DFT results

SrO-ended tetragonal SrTiO₃(001) after HBr adsorption at 5.0 per nm² on the bare surface, A = 1.21 nm² per surface cell by r2SCAN+rVV10 (remark: a rebuilt layer, which a real surface needn't reach; from a provisional projection) -> mean ICOHP of the intact back bonds to Sr, Ti before the modification (surface O bonded to 1 H of the added atoms) -2.21 eV, mean ICOHP of the intact back bonds to Sr, Ti after the modification (surface O bonded to 1 H of the added atoms) -1.50 eV